First-principles data

cinnabar (HgS) in P3221, electrons | PBEsol on HSE06 bands + spin-orbit coupling | a-axis conductivity mass at 300 K: 0.64 m_0 | c-axis conductivity mass at 300 K: 0.34 m_0